TiInN2 [C2/m, monoclinic]
functional: MACE-MPA-0 (machine-learned potential)
atomic volume: 11.4 Å^3/atom

BaSrTi2O6 [Fm-3m], -4.5% biaxial strain in the (001) plane
functional: PBE
calculated energy gap: 1.74 eV
measured: Ba0.5Sr0.5TiO3 (alloy, Pm-3m): optical gap = 3.05 eV (film, spin-coated at 5500 rpm on Si, annealed at 850 C, Tauc plot from reflectance)

HfCr12Al3 [P4/mmm]
functional: PBE
net magnetization: 0.65 μB per atom

ordered Mg0.25Cd0.75S [Amm2, orthorhombic], -3% uniaxial deformation along [001]
functional: PET-OMat-S (machine-learned potential)
strain energy: 1.942 meV per atom
uniaxial tensile stress (negative in compression): -0.780 GPa

ZrSi2O6 [C222, orthorhombic]
functional: r2SCAN
distance from zirconium to the furthest atom in its first coordination sphere: 1.953 angstrom

ZrOHCl [Pmm2, orthorhombic], (001) plane strained biaxially by +1.6%
functional: CHGNet 0.3.0 (machine-learned potential)
remark: doubtful: it relaxed to a cell whose proportions differ from the given one's by over 8%
atomic volume: 14.3 Å^3/atom

t-tellurium, +3% uniaxial deformation along [1-100]
functional: PBE+D3
frequency of the lowest Γ-point optical mode (negative values denote imaginary frequencies): 80.24 cm^-1

PbMg2SSe2 [P-3m1, trigonal]
functional: HSEsol
calculated energy gap: 1.56 eV